Computed values

Formula, System, Functional, Saddle-point distance R(H···Ga) of the bond formed in the reaction [Å], Saddle-point distance R(C···H) of the bond broken in the reaction [Å], "Transition-state Ga-C bond length, shorter of the two bonds broken [Å]", "Transition-state Ga-C bond length, longer of the two bonds broken [Å]", Lower limit of the transition-state imaginary vibrational frequency [cm⁻¹]
"otherwise H-covered Si(001)-2×1, with its top layer of Ge", "reaction Ga(C2H5)2* → GaH(C2H5)* + C2H4(g) (β-hydride elimination; the group's β H atom goes to the Ga atom that bore the alkyl) at the two atoms of one dimer (Ge-Ga(C2H5)2 and Ge-H), 2.36 nm² supercell", r2SCAN+rVV10, 1.66, 1.70, 2.15, 2.29, 710